{"compound": "alpha-aluminum oxide", "system": "calcium-for-aluminum substitution adjacent to an interstitial copper atom (Ca_{Al}–Cu_{i}), charge +2, spin 1, about C1 symmetry, nucleus: Cu with 6 O at 1.87 to 1.92 Å and 1 Al at 2.27 Å, part of the defect and with the most spin", "method": "hybrid DFT (HSE06)", "remark": "transition-metal guests' couplings missed their lab check; much of the isotropic part may be the PAW potential's error; the orbital term is left out, and may be large", "isotropic ⁶³Cu hyperfine coupling a [MHz]": -293}
{"compound": "rutile GeO2", "space_group": "P42/mnm", "system": "Cu on Ge's site, charge +1, spin 2, about C2v symmetry, nucleus: Cu with 6 O at 1.90 to 1.98 Å, part of the defect and with the most spin", "method": "r2SCAN on HSE06 geometries", "remark": "transition-metal guests' couplings missed their lab check; not a gapped ground state in this method; much of the isotropic part may be the PAW potential's error; the orbital term is left out, and may be large", "isotropic ⁶³Cu hyperfine coupling a [MHz]": -136}
{"compound": "monoclinic hafnia", "system": "strontium-for-hafnium substitution adjacent to an interstitial copper atom (Sr_{Hf}–Cu_{i}), charge +2, spin 1/2, about C1 symmetry, nucleus: Cu with 4 O at 1.81 to 1.83 Å and 2 Hf at 2.58 to 2.59 Å, part of the defect, 3.7 Å from the atom with the most spin", "method": "hybrid DFT (HSE06)", "remark": "transition-metal guests' couplings missed their lab check", "isotropic ⁶³Cu hyperfine coupling a [MHz]": -0.46, "axial ⁶³Cu hyperfine coupling b (A∥ = a + 2b) [MHz]": -0.28}
{"compound": "alpha-quartz SiO2", "space_group": "P3221", "system": "C on O's site next to interstitial Cu, charge +2, spin 1/2, about C1 symmetry, nucleus: Cu with 2 O at 1.86 to 1.89 Å and 1 C at 2.11 Å, part of the defect, 2.11 Å from the atom with the most spin", "method": "PBEsol on HSE06 geometries", "remark": "transition-metal guests' couplings missed their lab check; may be spin-contaminated; much of the isotropic part may be the PAW potential's error; the orbital term is left out, and may be large", "isotropic ⁶³Cu hyperfine coupling a [MHz]": -10.3}